Simulation summary

compound  system  theory  remark  result
strained Si(001)-2x1:Cl (−1.5% in-plane, negative for compression)  reaction GeH4(g) + Cl* → H* + GeH3Cl(g) (exchange with a surface group; the two bonds swap partners) at a surface Si atom, in-plane supercell area 2.29 nm²  rev-vdW-DF2//r²SCAN+rVV10  not checked against measurements  adsorption energy before reaction (negative if bound) -0.13 eV; reaction energy (from the separated reactants to the separated products) 0.23 eV; reaction energy (from the separated reactants to the adsorbed products, before desorption) 0.37 eV
amorphous SiO2 with 4.1 OH per nm²  reaction O-H* + SiMe3(OMe) → O-SiMe3* + MeOH (first ligand exchange), 1.45 nm² cell  ωB97M-V//r²SCAN+rVV10  not checked against measurements; one patch of a glass that a learned potential made  adsorption energy before reaction (negative if bound) -1.09 eV; reaction energy (from the separated reactants to the separated products) -0.50 eV; reaction energy (from the separated reactants to the adsorbed products, before desorption) -0.88 eV; desorption energy of the gaseous product 0.38 eV
fluorinated β-Ga₂O₃(010), θ(F) = 11.6 nm⁻²  ligand transfer F* + TiCl4 → Cl* + TiFCl3, which hands Cl to a top Ga atom (originally bonded to 3 F and 2 O; already with 1 Cl in place of as many F), 1.37 nm² slab cell  HSE06-D3(BJ)//r²SCAN+rVV10  not checked against measurements; the surface is metastable, as it has a lower form  adsorption energy before reaction (negative if bound) -1.30 eV; reaction energy (from the separated reactants to the adsorbed products, before desorption) -1.32 eV
β-Si3N4(0001) with 6.0 NH2 and 6.0 NH per nm²  reaction N-Zr(NMe2)3* + NH3 → N-Zr(NH2)(NMe2)2* + HNMe2 (co-reactant's ligand exchange; following N-H* + Zr(NMe2)4 → N-Zr(NMe2)3* + HNMe2; the grafted Zr is bonded to one NH and one NH2 of the surface), 1.50 nm² cell  ωB97M-V//r²SCAN+rVV10 with a CCSD(T) cluster correction  not checked against measurements  adsorption energy before reaction (negative if bound) -0.63 eV; reaction energy (from the separated reactants to the separated products) 0.34 eV; reaction energy (from the separated reactants to the adsorbed products, before desorption) -0.41 eV; desorption energy of the gaseous product 0.75 eV
m-HfO₂(1̄11) surface with mixed hydroxylation, 2.3 bridging and 2.3 terminal OH per nm²  reaction Mo(CO)6 → Mo(CO)5* + CO (neutral ligand's displacement), in-plane supercell area 1.31 nm²  RPBE//r²SCAN+rVV10  not checked against measurements; a more strongly bound state lies off this path  adsorption energy before reaction (negative if bound) 0.49 eV
Ge(100)-(2×1) with H-Ge-Ge-H surface dimers  reaction Ge-H* + Hf(NEtMe)4 → Ge-Hf(NEtMe)3* + HNEtMe (ligand exchange on a hydrogen-ended surface), in-plane supercell area 1.28 nm²  ωB97M-V//r²SCAN+rVV10  not checked against measurements  adsorption energy before reaction (negative if bound) -1.00 eV; reaction energy (from the separated reactants to the separated products) -0.64 eV; reaction energy (from the separated reactants to the adsorbed products, before desorption) -1.15 eV; desorption energy of the gaseous product 0.51 eV
pseudomorphic Si₀.₅Ge₀.₅(001)-2×1 on the Si lattice (−2.0% strain), with co-adsorbed H on sites surrounding the reaction site  reaction Ge2H6(g) → GeH3* + GeH3* (dissociative adsorption) at the two atoms of one dimer (bare Si and bare Si), in-plane supercell area 2.36 nm²  ωB97M-V//r²SCAN+rVV10  not checked against measurements; one random arrangement of the alloy  adsorption energy before reaction (negative if bound) -0.61 eV; reaction energy (from the separated reactants to the product) -2.76 eV